At the DFT (LDA) level, ZrO2 + 6.25 at.% La + 6.25 at.% Nb (cation basis), orthorhombic Pbca, antipolar (relaxed lattice parameters and positions (zero stress), one Zr28La2Nb2O64 SQS, no configurational averaging) (remark: not checked against measurements) shows an energy difference from the polar Pca2_1 phase, E − E(Pca2_1) of -12.6 meV per formula unit.
At the HSE06 on r²SCAN+rVV10 geometries level, La,Si-codoped m-ZrO2 (P21/c), 6.25% La and 3.12% Si per cation site, compensating V_O on 1.56% of O sites (relaxed lattice parameters and positions (zero stress), one Zr29La2SiO63 SQS, no configurational averaging) (remark: not checked against measurements; the monoclinic phase is strongly distorted) shows an energy difference from the polar Pca2_1 phase, E − E(Pca2_1) of -47.2 meV per formula unit.
According to DFT (r2SCAN), 75% Zr-substituted monoclinic HfO2, P21/c, with dopant layers occupying successive neighbouring cation planes perpendicular to c of the polar phase (fully relaxed Zr24Hf8O64 supercell) (remark: not checked against measurements) has an energy difference from the polar Pca2_1 phase, E − E(Pca2_1) of -52.9 meV per formula unit.
At the HSE06 on r²SCAN+rVV10 geometries level, Gd,Ti-codoped m-Hf0.5Zr0.5O2 (P21/c), 12.5% Gd and 6.25% Ti per cation site, compensating V_O on 3.12% of O sites (relaxed lattice parameters and positions (zero stress), one Hf13Zr13Gd4Ti2O62 SQS, no configurational averaging) (remark: not checked against measurements; the polar phase is strongly distorted) shows an energy difference from the polar Pca2_1 phase, E − E(Pca2_1) of -33.7 meV per formula unit.
At the DFT (LDA) level, ZrO2 + 12.5 at.% Al + 12.5 at.% Nb (cation basis), orthorhombic Pbca, antipolar (relaxed lattice parameters and positions (zero stress), one Zr24Al4Nb4O64 SQS, no configurational averaging) (remark: not checked against measurements) shows an energy difference from the polar Pca2_1 phase, E − E(Pca2_1) of 15.3 meV per formula unit.
At the DFT (LDA) level, the tetragonal (P42/nmc) phase of ZrO2 doped with Mg on 9.38% of cation sites, with 4.69% of the O sites vacant for charge compensation (relaxed lattice parameters and positions (zero stress), one Zr29Mg3O61 SQS, no configurational averaging) (remark: the same calculation in r2SCAN+rVV10 missed its lab check; a more distorted form of the stress-free polar phase is lower) shows an energy difference from the polar Pca2_1 phase, E − E(Pca2_1) of -58.5 meV per formula unit.
According to DFT (r2SCAN), (La, Gd)-codoped HfO2 in the antipolar Pbca structure (3.12% and 3.12% cation substitution, respectively, with compensating vacancies at 1.56% of O sites) (relaxed lattice parameters and positions (zero stress), one Hf30LaGdO63 SQS, no configurational averaging) (remark: not checked against measurements) has an energy difference from the polar Pca2_1 phase, E − E(Pca2_1) of -14.4 meV per formula unit.
At the DFT-PBEsol level, Al,Y-codoped m-Hf0.5Zr0.5O2 (P21/c), 3.12% Al and 3.12% Y per cation site, compensating V_O on 1.56% of O sites (relaxed lattice parameters and positions (zero stress), one Hf15Zr15AlYO63 SQS, no configurational averaging) (remark: not checked against measurements) shows an energy difference from the polar Pca2_1 phase, E − E(Pca2_1) of -52.5 meV per formula unit.
According to DFT (r2SCAN), m-Hf0.5Zr0.5O2 (space group P21/c) with substitutional Ga at 6.25% of cation sites and F at 3.12% of anion sites (relaxed lattice parameters and positions (zero stress), one Hf15Zr15Ga2O62F2 SQS, no configurational averaging) (remark: not checked against measurements) has an energy difference from the polar Pca2_1 phase, E − E(Pca2_1) of -48.3 meV per formula unit.
At the HSE06 on r²SCAN+rVV10 geometries level, (Al, Ga)-codoped Hf0.5Zr0.5O2 in the antipolar Pbca structure (6.25% and 6.25% cation substitution, respectively, with compensating vacancies at 3.12% of O sites) (relaxed lattice parameters and positions (zero stress), one Hf14Zr14Al2Ga2O62 SQS, no configurational averaging) (remark: not checked against measurements; the polar phase is strongly distorted) shows an energy difference from the polar Pca2_1 phase, E − E(Pca2_1) of 28.6 meV per formula unit.
According to DFT (r2SCAN), Sc/Ta co-substituted Hf0.5Zr0.5O2 (monoclinic, P21/c) with cation fractions of 6.25% and 6.25%, respectively (relaxed lattice parameters and positions (zero stress), one Hf14Zr14Sc2Ta2O64 SQS, no configurational averaging) (remark: not checked against measurements) has an energy difference from the polar Pca2_1 phase, E − E(Pca2_1) of -56.1 meV per formula unit.
At the r²SCAN+rVV10 level, orthorhombic antipolar HfO2 (space group No. 61, Pbca) containing boron on 6.25% of its cation sites and charge-balancing oxygen vacancies on 1.56% of its O sites (relaxed lattice parameters and positions (zero stress), one Hf30B2O63 SQS, no configurational averaging) (remark: not checked against measurements) shows an energy difference from the polar Pca2_1 phase, E − E(Pca2_1) of -3.4 meV per formula unit.
At the DFT-PBEsol level, O-deficient antipolar orthorhombic (Pbca) Hf0.25Zr0.75O2 with 1.56% of the O sites vacant, uncompensated (relaxed lattice parameters and positions (zero stress), one Zr24Hf8O63 SQS, no configurational averaging) (remark: not checked against measurements) shows an energy difference from the polar Pca2_1 phase, E − E(Pca2_1) of -13.8 meV per formula unit.
According to DFT (r2SCAN), non-polar orthorhombic (Pbcn) HfO2 with Zr on 50% of the cation sites, with the dopants filling adjacent cation planes in turn, normal to the polar phase's b axis (stress-free, Hf16Zr16O64 cell) (remark: not checked against measurements) has an energy difference from the polar Pca2_1 phase, E − E(Pca2_1) of 46.0 meV per formula unit.
According to DFT (LDA), monoclinic (P21/c) Hf0.5Zr0.5O2 with Y on 6.25% of the cation sites and F on 3.12% of the anion sites (stress-free, one quasi-random Hf15Zr15Y2O62F2 cell) (remark: not checked against measurements) has an energy difference from the polar Pca2_1 phase, E − E(Pca2_1) of -35.2 meV per formula unit.
At the HSE06 on r²SCAN+rVV10 geometries level, tetragonal (P42/nmc) HfO2 with Er on 6.25% of the cation sites and compensating vacancies on 1.56% of the O sites (stress-free, one quasi-random Hf30Er2O63 cell) (remark: the same calculation in r2SCAN+rVV10 missed its lab check) shows an energy difference from the polar Pca2_1 phase, E − E(Pca2_1) of 39.7 meV per formula unit.